Crystal	Case	Functional	Result
atomic O adsorbed on Al/Ir-terminated IrAl(110) precovered with 11.7 Al per nm²	1.02 nm² cell	rev-vdW-DF2	shortest O–Al bond length between adsorbate and surface 1.85 Å
CO2/Ni2Al3(10-11) (Al-terminated)	-	rev-vdW-DF2	shortest O–Al bond length between adsorbate and surface 1.90 Å; shortest C–Al bond length between adsorbate and surface 2.03 Å; length of the O–C bond in the adsorbed state 1.31 Å